DFT results

Task: estimate the r²SCAN result for an interstitial aluminum atom in triclinic Ge<sub>5</sub>Si<sub>11</sub> (#1).
Answer: volume that one added Al atom takes up 10.8 Å³ and change of the cell's net moment with one Al atom added 0.00 μB